DFT results

Calculations on beta-Ga2O3 [C2/m, No. 12] with derived from the RPA on formation and cohesion (on r²SCAN's orbitals) yield a RPA formation energy per O atom of -3.58 eV. Calculations on rhombohedral SrZr(BO3)2 [R-3, No. 148] with derived from the RPA on formation and cohesion (on r²SCAN's orbitals) yield a RPA formation energy per O atom of -5.29 eV. Calculations on triclinic BaSrCeHfO6 [P-1, No. 2] with derived from the RPA on formation and cohesion (on r²SCAN's orbitals) yield a RPA formation energy per O atom of -5.84 eV. With derived from the RPA on formation and cohesion (on r²SCAN's orbitals), we obtain for cubic Mg2GeO4 [Fd-3m, No. 227] a RPA formation energy per O atom of -4.64 eV. With derived from the RPA on formation and cohesion (on r²SCAN's orbitals), we obtain for HfGeO4 [I41/a] a RPA formation energy per O atom of -4.29 eV. Calculations on double perovskite La2MgGeO6 with derived from the RPA on formation and cohesion (on r²SCAN's orbitals) yield a RPA formation energy per O atom of -5.21 eV. Calculations on orthorhombic yttrium scandium oxide (YScO3) [Pnma, No. 62] with derived from the RPA on formation and cohesion (on r²SCAN's orbitals) yield a RPA formation energy per O atom of -6.48 eV. With derived from the RPA on formation and cohesion (on r²SCAN's orbitals), we obtain for ilmenite-type ZnTiO3 [R-3, No. 148] a RPA formation energy per O atom of -4.37 eV. With derived from the RPA on formation and cohesion (on r²SCAN's orbitals), we obtain for H-LaBO3 [P21/m] a RPA formation energy per O atom of -5.51 eV. Calculations on tetragonal ZrGeO4 [I4_1/a, No. 88] with derived from the RPA on formation and cohesion (on r²SCAN's orbitals) yield a RPA formation energy per O atom of -4.24 eV.